Computed values

formula  system  method  remark  result
bare Cu(111)  surface Cu atom (bonded to 9 Cu, and to As of the adsorbate; level with the adsorbate-free surface's top heavy atom) beside intact adsorbed AsCl3, coverage 1.14 per nm²  PBEsol ΔSCF on r2SCAN+rVV10 geometries  its lab check passed, but had no case like this; at best metastable, as a reacted form is lower  Cu 2p3/2 core-electron binding energy (CEBE) from EF on a scale anchored to one measured line 933.18 eV; EB(Cu 2p3/2) − EB(substrate Cu 2p3/2) 0.36 eV
gaseous (N,N'-diisopropylacetamidinato)copper dimer ([Cu(iPr-amd)]2)  Cu atom (bonded to 2 N; one of 2 alike), isolated-molecule calculation  RPBE ΔSCF on r2SCAN+rVV10 geometries  its lab check passed, but lacked some of these elements; its calibration, in a metal, may not carry over; less sure for a transition metal in a compound  Cu 2p3/2 BE (vs. E_vac, one-point calibration to experiment) 937.41 eV